Calculated properties

crystal	space group	case	theory	remark	result	experiment
Sc4BiS2	Pnma	-	r²SCAN+rVV10	-	surface energy weighted by Wulff facet area fractions 1.05 J/m^2; dominant facet family's share of the equilibrium crystal shape (ECS) area 32 %; flatness of the crystal's equilibrium form 1.127; degree of elongation of the equilibrium particle shape 1.03; equilibrium crystal shape (ECS) sphericity Ψ 0.93; nanoparticle formation energy (size 5 nm) -1.306 eV per atom	-
LaCu3Ru4O12	Im-3	-	PBEsol	with most of the surface rearranged	surface energy weighted by Wulff facet area fractions 1.389 J/m^2; flatness of the crystal's equilibrium form 1; degree of elongation of the equilibrium particle shape 1; equilibrium crystal shape (ECS) sphericity Ψ 0.96; nanoparticle formation energy (size 5 nm) -1.125 eV per atom	-
LiLa2TaO6	P2_1/c	-	r2SCAN	-	surface energy weighted by Wulff facet area fractions 0.98 J/m^2; dominant facet family's share of the equilibrium crystal shape (ECS) area 34 %; flatness of the crystal's equilibrium form 1.01; degree of elongation of the equilibrium particle shape 1.11; equilibrium crystal shape (ECS) sphericity Ψ 0.93; nanoparticle formation energy (size 5 nm) -3.292 eV per atom	-
PbGe3	P-4m2	-	r²SCAN+rVV10	-	surface energy weighted by Wulff facet area fractions 0.72 J/m^2; dominant facet family's share of the equilibrium crystal shape (ECS) area 52 %; flatness of the crystal's equilibrium form 1.05; degree of elongation of the equilibrium particle shape 1; equilibrium crystal shape (ECS) sphericity Ψ 0.95; nanoparticle formation energy (size 5 nm) 0.341 eV per atom	-
yttrium sesquioxide	R-3	-	r2SCAN	-	surface energy weighted by Wulff facet area fractions 1.365 J/m^2; dominant facet family's share of the equilibrium crystal shape (ECS) area 19 %; flatness of the crystal's equilibrium form 1.03; degree of elongation of the equilibrium particle shape 1; equilibrium crystal shape (ECS) sphericity Ψ 0.94; nanoparticle formation energy (size 5 nm) -3.680 eV per atom	Y2O3 (cubic, Ia-3): mean surface energy = 1.66 J/m² (surface enthalpy)
CoZn3	P6_3/mmc	-	r2SCAN	-	surface energy weighted by Wulff facet area fractions 1.16 J/m^2; dominant facet family's share of the equilibrium crystal shape (ECS) area 45 %; flatness of the crystal's equilibrium form 1; degree of elongation of the equilibrium particle shape 1.054; equilibrium crystal shape (ECS) sphericity Ψ 0.93; nanoparticle formation energy (size 5 nm) 0.111 eV per atom	-
rock-salt zirconium(III) nitride	Fm-3m	-	PBEsol	-	surface energy weighted by Wulff facet area fractions 1.64 J/m^2; dominant facet family's share of the equilibrium crystal shape (ECS) area 99 %; flatness of the crystal's equilibrium form 1; degree of elongation of the equilibrium particle shape 1; nanoparticle formation energy (size 5 nm) -1.754 eV per atom	-
FeNi4	Cmmm	-	r2SCAN	-	surface energy weighted by Wulff facet area fractions 2.365 J/m^2; flatness of the crystal's equilibrium form 1.02; degree of elongation of the equilibrium particle shape 1; equilibrium crystal shape (ECS) sphericity Ψ 0.93; nanoparticle formation energy (size 5 nm) 0.102 eV per atom	-
Ti2NbBi	P4/mmm	-	PBEsol	-	surface energy weighted by Wulff facet area fractions 1.41 J/m^2; dominant facet family's share of the equilibrium crystal shape (ECS) area 45 %; flatness of the crystal's equilibrium form 1.11; degree of elongation of the equilibrium particle shape 1; equilibrium crystal shape (ECS) sphericity Ψ 0.91; nanoparticle formation energy (size 5 nm) 0.038 eV per atom	-
ZrMoN	P4/nmm	-	PBEsol	-	surface energy weighted by Wulff facet area fractions 1.94 J/m^2; dominant facet family's share of the equilibrium crystal shape (ECS) area 55 %; flatness of the crystal's equilibrium form 1.36; degree of elongation of the equilibrium particle shape 1; equilibrium crystal shape (ECS) sphericity Ψ 0.81; nanoparticle formation energy (size 5 nm) -1.026 eV per atom	-
silver orthothiophosphate	Pmn2_1	-	r²SCAN+rVV10	-	surface energy weighted by Wulff facet area fractions 0.38 J/m^2	-
ZrGe2O6	Pbcn	-	r2SCAN	-	surface energy weighted by Wulff facet area fractions 1.32 J/m^2; dominant facet family's share of the equilibrium crystal shape (ECS) area 63 %; flatness of the crystal's equilibrium form 1.05; degree of elongation of the equilibrium particle shape 1.02; equilibrium crystal shape (ECS) sphericity Ψ 0.927; nanoparticle formation energy (size 5 nm) -2.333 eV per atom	-
BaZnBi2	I4/mmm	face: (0 0 1)	r²SCAN+rVV10	-	surface energy weighted by Wulff facet area fractions 0.58 J/m^2; dominant facet family's share of the equilibrium crystal shape (ECS) area 42 %; flatness of the crystal's equilibrium form 1; degree of elongation of the equilibrium particle shape 1.02; equilibrium crystal shape (ECS) sphericity Ψ 0.95; nanoparticle formation energy (size 5 nm) -0.479 eV per atom	-
AlB2-type niobium diboride	-	-	r2SCAN	-	surface energy weighted by Wulff facet area fractions 1.80 J/m^2; dominant facet family's share of the equilibrium crystal shape (ECS) area 100 %; flatness of the crystal's equilibrium form 1.04; degree of elongation of the equilibrium particle shape 1; equilibrium crystal shape (ECS) sphericity Ψ 0.88; nanoparticle formation energy (size 5 nm) -0.618 eV per atom	-
HfNbC	P4/nmm	-	r2SCAN	-	surface energy weighted by Wulff facet area fractions 2.14 J/m^2; dominant facet family's share of the equilibrium crystal shape (ECS) area 37 %; flatness of the crystal's equilibrium form 1; degree of elongation of the equilibrium particle shape 1.11; equilibrium crystal shape (ECS) sphericity Ψ 0.91; nanoparticle formation energy (size 5 nm) -0.361 eV per atom	-
Sn5Te6	C2/m	-	r²SCAN+rVV10	-	surface energy weighted by Wulff facet area fractions 0.336 J/m^2; dominant facet family's share of the equilibrium crystal shape (ECS) area 31 %; flatness of the crystal's equilibrium form 1.02; degree of elongation of the equilibrium particle shape 1.08; equilibrium crystal shape (ECS) sphericity Ψ 0.94; nanoparticle formation energy (size 5 nm) -0.164 eV per atom	-
Na3Au2Sn	Fd-3m	-	r2SCAN	-	surface energy weighted by Wulff facet area fractions 0.38 J/m^2; flatness of the crystal's equilibrium form 1; degree of elongation of the equilibrium particle shape 1; equilibrium crystal shape (ECS) sphericity Ψ 0.90; nanoparticle formation energy (size 5 nm) -0.206 eV per atom	-
Cu2Ni3Se8	R-3m	-	r²SCAN+rVV10	-	surface energy weighted by Wulff facet area fractions 0.36 J/m^2; degree of elongation of the equilibrium particle shape 1	-
MnNi6Al	P4/mmm	-	r2SCAN	-	surface energy weighted by Wulff facet area fractions 2.27 J/m^2; flatness of the crystal's equilibrium form 1; equilibrium crystal shape (ECS) sphericity Ψ 0.94; nanoparticle formation energy (size 5 nm) -0.103 eV per atom	-
BaLaSn	I4/mmm	-	r2SCAN	-	surface energy weighted by Wulff facet area fractions 0.50 J/m^2; dominant facet family's share of the equilibrium crystal shape (ECS) area 42 %; flatness of the crystal's equilibrium form 1.73; degree of elongation of the equilibrium particle shape 1; equilibrium crystal shape (ECS) sphericity Ψ 0.88; nanoparticle formation energy (size 5 nm) -0.551 eV per atom	-
CuCd2InSe4	I-42m	-	r²SCAN+rVV10	-	surface energy weighted by Wulff facet area fractions 0.53 J/m^2; dominant facet family's share of the equilibrium crystal shape (ECS) area 52 %; flatness of the crystal's equilibrium form 1; degree of elongation of the equilibrium particle shape 1.07; equilibrium crystal shape (ECS) sphericity Ψ 0.93; nanoparticle formation energy (size 5 nm) -0.511 eV per atom	-
Sc3SbTe2	R-3m	-	r²SCAN+rVV10	-	surface energy weighted by Wulff facet area fractions 0.88 J/m^2; dominant facet family's share of the equilibrium crystal shape (ECS) area 46 %; flatness of the crystal's equilibrium form 1; degree of elongation of the equilibrium particle shape 1.13; equilibrium crystal shape (ECS) sphericity Ψ 0.92; nanoparticle formation energy (size 5 nm) -1.131 eV per atom	-
Sc5Sb4S	I4/m	-	r2SCAN	-	surface energy weighted by Wulff facet area fractions 0.52 J/m^2; dominant facet family's share of the equilibrium crystal shape (ECS) area 66 %; flatness of the crystal's equilibrium form 1.047; degree of elongation of the equilibrium particle shape 1; equilibrium crystal shape (ECS) sphericity Ψ 0.81; nanoparticle formation energy (size 5 nm) -1.165 eV per atom	-
Hf4BN3	C2/m	-	r2SCAN	-	surface energy weighted by Wulff facet area fractions 1.70 J/m^2; flatness of the crystal's equilibrium form 1.02; degree of elongation of the equilibrium particle shape 1; equilibrium crystal shape (ECS) sphericity Ψ 0.81; nanoparticle formation energy (size 5 nm) -1.457 eV per atom	-